PBEsol+DMFT gives As1 Co1 Pd1 [#62] a maximum dynamically screened moment of a d shell in the paramagnetic state of 0.089 Bohr magnetons, a largest instantaneous d-shell magnetic moment of 1.384 Bohr magnetons and a quasiparticle mass enhancement factor m*/mb of 1.310.